{"compound": "ZnSe", "space_group": "F-43m", "system": "He migration by the interstitial mechanism, zinc-blende, charge 0", "method": "DFT-HSE06", "migration energy (E_m) for three-dimensional transport [eV]": 0.62}